| Compound | Symmetry | System | Functional | Remark | Result |
|---|---|---|---|---|---|
| the gas-phase ligand exchange Ni(tmeda)Cl2 + Al(C2H5)3 → Ni(tmeda)(C2H5)Cl + Al(C2H5)2Cl | - | tmeda: tetramethylethylenediamine | collision-limit rate theory on r2SCAN-D4//ωB97X-D3(BJ) | not checked against measurements; no saddle was found, and the real rate may be far lower; a ground state's spin is unsure | log10 of an upper bound on the high-pressure-limit rate coefficient in cm³ molecule⁻¹ s⁻¹ at 100 °C -11.7; log10 of an upper bound on the high-pressure-limit rate coefficient in cm³ molecule⁻¹ s⁻¹ at 200 °C -11.2; log10 of an upper bound on the high-pressure-limit rate coefficient in cm³ molecule⁻¹ s⁻¹ at 300 °C -10.8; log10 of an upper bound on the high-pressure-limit rate coefficient in cm³ molecule⁻¹ s⁻¹ at 400 °C -10.5 |
| *Hf(NH$_3$)I → *Hf(NH$_2$)I + *H on the Hf/N-terminated HfN(100) facet | - | - | RPBE//rev-vdW-DF2 | this method puts whole depositions too far uphill | ΔE$_{rxn}$ (species adsorbed separately) -1.54 eV |
| the third transition state in the aqueous cleavage of the Si-Si bond of Si(OH)3-Si(SiH3)(GeH3)2 (a cluster model of SiGe) by HF | - | 3 further explicit waters, etchant at 1 mol/L, associative path; at this point: H transfer | ωB97M-V/SMD//B3LYP-D4 | - | intrinsic atomic orbital (IAO) charge on the Si center 2.00 e; leaving Si atom charge (IAO) -0.34 e |
| hydroxylated α-cristobalite SiO$_2$(101) (single silanols, 4.9 OH/nm²) | - | band of the Si-O stretch of OH bonded to Si and Ta (mixed with the Si-O stretch of OH bonded to Si; one mode per cell) at the reacting site before the step Ta-O-H* + HfCl4 → Ta-O-HfCl3* + HCl (earlier: TaCl5 binds at O-H and loses Cl as HCl, then H2O replaces the grafted group's Cl with OH, releasing HCl (four times)), 1.6 nm² cell | DFT-PBEsol | such values missed their lab check in r2SCAN+rVV10 | harmonic normal-mode frequency 879 cm-1 |
| Si on Al's site near the interface of amorphous Al2O3 on amorphous InGa3Zn2O8 | - | 1.2 Å into the amorphous Al2O3 from interface 2, at a site bonded to 4 O | HISS | one site in one model; shallow levels aren't counted | lowest-formation-energy charge state across the whole amorphous InGa$_3$Zn$_2$O$_8$ band gap 1 e |
| diamond cubic Si | Fd-3m | Au on Si's site next to interstitial Cr, charge +1, spin 1, about C3v symmetry, nucleus: Si with 4 Si at 2.35 to 2.36 Å, 8.21 Å from the atom with the most spin, mean of 3 alike | DFT-HSE06 | may be spin-contaminated; the isotropic part lacks core polarization | isotropic ²⁹Si hyperfine parameter A$_{iso}$ 6.83 MHz; anisotropic ²⁹Si hyperfine constant b (A∥ = a + 2b) 2.33 MHz |
| the gas-phase insertion B(CH3)3 + SiF2 → CH3B(CH3)SiF2CH3 | - | - | ωB97X-D3(BJ) | - | interatomic distance of the former B–C bond in the product 3.29 Å; BO_Mayer(B–C) of the broken bond in the product 0.00; length of the new boron–silicon bond in the reaction product 2.02 Å; MBO(B–Si) for the new bond in the product 0.93; length of the new silicon–carbon bond in the reaction product 1.85 Å; MBO(Si–C) for the new bond in the product 1.13 |
| wurtzite AlN | P63mc | Hf on Al's site next to Zn on Al's site, charge -1, spin 1/2, about Cs symmetry, nucleus: Al with 4 N at 1.89 to 1.93 Å, 2.99 Å from the atom with the most spin, mean of 2 alike | r2SCAN on HSE06 geometries | the isotropic part lacks core polarization | a$_{iso}$(²⁷Al) 12.7 MHz; ²⁷Al anisotropic hyperfine constant b (A∥ = a + 2b) 7.81 MHz |